Computed values

NiAs-type MgS in P63/mmc was studied in r2SCAN-L, where its theoretical lowest direct bandgap equals 4.306 eV.